Computed values

Task: estimate the PET-OMAD-S (machine-learned potential) result for rhombohedral Ge1 Sn3 Te4 (R3m).
Answer: E_mix (ref. GeTe and SnTe, both R3m) 15.57 meV per atom

Task: estimate the PBE result for trigonal Al2 C2 Nb1 Ti3(11-20) (P3m1) (thickness t = 4.6 Å).
Answer: D(E) averaged from about 0.2 eV below to about 0.2 eV above EF 0.753 states/eV per atom

Task: estimate the revPBE+D3(BJ) result for P substituting for Te in Sb2Se2Te (R-3m) (1 in 7) (remark: doubtful: it includes the strain energy of another functional's geometry).
Answer: substitution energy E_sub 1.0 eV

Q: What does PBE+D3(BJ) give for a two-dimensional (2D) nanosheet of trigonal hafnium ditelluride (P-3m1) (1-layer)?
A: The cleaving energy is 0.5 J m-2.

Q: What does r2SCAN give for hexagonal Nb1 O4 W1 (P-6m2) (remark: doubtful)?
A: The D(E) averaged from about 0.4 eV below to about 0.4 eV above EF is 0.326 states/eV per atom.

Q: What does PW91 give for rhombohedral As2 Be1 Ge1 (R3m) (remark: doubtful: it includes the strain energy of another functional's geometry)?
A: The formation enthalpy is -0.1 eV atom⁻¹.

Task: estimate the r2SCAN result for a sheet of Zn3CoBr8.
Answer: magnetic moment per atom 0.2 μB/atom

Q: What does LDA give for orthorhombic manganese phosphide(1 0 0) (Pnma) (thickness t = 7.8 Å) (remark: doubtful)?
A: The WF is 5.2 eV.

Task: estimate the PBEsol result for monoclinic Nb1 Si4 Ti1 (P21/m).
Answer: V/N 14 Å3/atom

Q: What does PET-OMAD-S+D3(BJ) (machine-learned potential) give for monoclinic zinc germanium nitride(0 1 0) (P21/c) (thickness t = 9.6 Å)?
A: The specific surface energy is 1.7 J m-2.

Task: estimate the PBE result for monoclinic Br1 Cl3 Li4(0 1 0) (C2/m) (thickness t = 5.5 Å).
Answer: ionization energy 6.2 eV

Task: estimate the PBE result for a two-dimensional (2D) nanosheet of Mo3 S4 Se2.
Answer: calculated largest gap near EF 1.598 eV and calculated highest occupied to lowest unoccupied eigenvalue gap 1.598 eV

Task: estimate the LDA result for monoclinic Ge1 N4 Si1 Sn1(0 1 0) (P21/m) (thickness t = 4.7 Å).
Answer: ionization energy 6.0 eV

Task: estimate the r²SCAN+D3(BJ)+SOC result for a neutral rhodium monovacancy (VRh) in CuAl2-type Zr2Rh (24-atom simulation cell).
Answer: D(E) averaged from about 0.4 eV below to about 0.4 eV above EF 1.242 states/eV per atom

Q: What does r²SCAN+rVV10 give for an iodine-on-sulfur substitution (IS) (next to 3 Mo) in hexagonal Mo1 S4 Ti1 (P-6m2) (1/16 substitution) (remark: doubtful: it includes the strain energy of another functional's geometry)?
A: The substitution energy E_sub is 1.4 eV.

Q: What does r2SCAN give for hexagonal Pb1 S1 Se1 Zn1 (P63mc)?
A: The formation enthalpy is -0.7 eV atom⁻¹.

Task: estimate the HSE06@PBE result for monoclinic Al3 In2 Sb5 (Cm).
Answer: calculated largest gap near EF 0.942 eV and calculated highest occupied to lowest unoccupied eigenvalue gap 0.942 eV

Task: estimate the PET-OMAD-S (machine-learned potential) result for orthorhombic In2 N5 Sc2 Y1 (Immm).
Answer: arithmetic mean of the Voigt and Reuss shear moduli 100.9 GPa and Hill Young's modulus EH 254.9 GPa

Q: What does LDA give for rhombohedral C2 Ta1 Y1(11-20) (R-3m) (thickness t = 8.1 Å)?
A: The D(E) averaged from about 0.2 eV below to about 0.2 eV above EF is 0.317 states/eV per atom.

Task: estimate the PBEsol result for a nitrogen-on-carbon substitution (NC) (site 4 of 7) in 21R-silicon carbide (14.3% N doping) (remark: doubtful).
Answer: total magnetization of the cell 0.195 μB and maximum spin magnetic moment on a single atom 0.021 μB

Q: What does r²SCAN+rVV10 give for monoclinic C2 Ca1 Ga2(1 1 0) (P2/m) (thickness t = 7.7 Å) (remark: doubtful: it includes the strain energy of another functional's geometry)?
A: The specific surface energy is 0.5 J m-2.

Task: estimate the r2SCAN result for B substituting for C in Si7C (P-43m) (1 in 4) (remark: doubtful: it includes the strain energy of another functional's geometry).
Answer: substitution energy E_sub -0.7 eV

Task: estimate the PBEsol result for fluorite-type nickel disilicide.
Answer: D(E) averaged from about 0.4 eV below to about 0.4 eV above EF 0.295 states/eV per atom

Q: What does RPBE give for monoclinic Hf1 Se4 Ti1(0 1 0) (P21/m) (thickness t = 7.7 Å)?
A: The ionization energy is 5.8 eV.